Computed values

## sapphire (alumina), Hf–Hf complex (Hf_Al–Hf_Al), charge +1, spin 1/2, about D3 symmetry, nucleus: Al with 6 O at 1.81 to 2.00 Å, 2.92 Å from the atom with the most spin, mean of 6 alike
DD-PBE0 on HSE06 geometries results
quadrupole coupling constant C_Q(²⁷Al): 2.51 MHz
site spin magnetisation (Voronoi-cell integration): 0.002 electrons

## wurtzite aluminum nitride [P63mc], vacancy–Ga complex (V_N–Ga_Al), charge -2, spin 1/2, about Cs symmetry, nucleus: Al with 4 N at 1.86 to 1.90 Å, 5.25 Å from the atom with the most spin, mean of 2 alike
PBEsol on HSE06 geometries results
quadrupole coupling constant C_Q(²⁷Al): -2.81 MHz
site spin magnetisation (Voronoi-cell integration): 0.011 electrons